Simulation summary

Formula; Space group; Theory; Computed band gap [eV]
triclinic NaLiAs2S4; P1; HSE06; 2.12